tetragonal perovskite BaTiO3, Fe in an interstitial position (Fe(i)) | DFT-r2SCAN (remark: the perfect host is probably unstable at 0 K; this charge state isn't settled) | nearest-neighbour Fe–O distance, charge state +4: 1.80 angstrom | nearest-neighbour Fe–O distance, charge state +3: 1.82 angstrom | nearest-neighbour Fe–O distance, charge state +2: 1.89 angstrom | nearest-neighbour Fe–O distance, charge state +1: 1.90 angstrom
HfZrO4 in Cmmm, Fe on Hf's site | DFT-HSE06 | nearest-neighbour Fe–O distance, charge state -1: 2.06 angstrom | Fe displacement from the ideal lattice site, charge state -1: 0.00 angstrom | nearest-neighbour Fe–O distance, charge state -2: 2.11 angstrom | Fe displacement from the ideal lattice site, charge state -2: 0.00 angstrom